DFT (r2SCAN) predicts that a triply Si-backbonded Si dangling-bond defect with additional F close to where HfSiO4 meets the (001) face of silicon (0.7 Å into the Si from interface 1, the upper (001) face of Si against HfSiO4) (remark: one site in one model; shallow levels aren't counted; a lower structure may be missing) has a stable charge across the gap of Si of 0.00 e.
hybrid DFT (HSE06) predicts that Hf substituting for Si near the interface between HfO2 and Si(001) (2.7 Å into the Si from interface 2, the lower (001) face of Si against HfO2, at a site bonded to 4 Si) (remark: one site in one model; shallow levels aren't counted) has a stable charge across the gap of Si of 0.00 e.
HISS predicts that a Si dangling bond (backed by three Si) with Sb in place of the Si near the interface of Al2O3 on Si(001) (0.9 Å into the Si from interface 1, the upper (001) face of Si against Al2O3) (remark: one site in one model; shallow levels aren't counted) has a stable charge across the gap of Si of 0.00 e.
DFT (r2SCAN) gives B on Si's site with added H near the interface of SiO2 on Si(001) (7.8 Å into the Si from interface 1) (remark: one site in one model; shallow levels aren't counted) a stable charge across the gap of Si of 0.00 e.
hybrid DFT (HSE06) gives O_i in the interfacial region of Si4O5N2 on Si(001) (0.1 Å into the amorphous Si4O5N2 from interface 1, bonded to 2 Si at charge 0, bonded to 2 Si at charge -2) (remark: one site in one model; shallow levels aren't counted) a stable charge across the gap of Si of 0.00 e.